| Crystal | Space group | Functional | Result |
|---|---|---|---|
| Ta2Ru4ZnSn(1 1 3) slab | P4/mmm, No. 123 | r²SCAN | γ_surf 2.7 J/m2 |
| Mg2Hg2Te3I2 | I-4m2, No. 119 | rev-vdW-DF2 | net magnetization 0.0 μB/atom |